unsupported 4-cation-layer slab model of the rutile (P42/mnm) TiO2 (110) surface, at -2% biaxial strain, bare by r²SCAN+rVV10 (remark: not checked against measurements; these methods wrongly put other TiO2 phases below rutile) => energy relative to the bulk rutile (P42/mnm) phase without strain 268.2 meV per cation, energy of the equally strained crystal that it was cut from relative to the bulk rutile (P42/mnm) phase without strain 51.3 meV per cation